Simulation summary

Q: What does PET-OMAD-S (machine-learned potential) give for Mg2ZnAs2 (Ibam, #72) (+3% axial strain along [001] at fixed cross-section)?
A: The E(ε) − E(0) is 4.673 meV/atom and the axial stress under uniaxial loading (tensile positive) is 2.456 GPa.

Q: What does DFT-PBEsol give for CsRbF4 (P4/mmm)?
A: The volume is 19.5 Å³ per atom.